Computed values

r2SCAN gives Ag₇BiSe₆ (R3) a bandgap calculated with spin–orbit coupling (SOC) of 0.00 eV.

r2SCAN gives CoIrNb (P6₃/mmc) a bandgap calculated with spin–orbit coupling (SOC) of 0.00 eV.